{"compound": "SrHf12S8", "space_group": "P2/m", "method": "r2SCAN meta-GGA", "incompressibility [GPa]": 105}
{"compound": "LiLaCo26Ni14Al4B12", "space_group": "R3m, #160", "method": "r2SCAN meta-GGA", "incompressibility [GPa]": 214}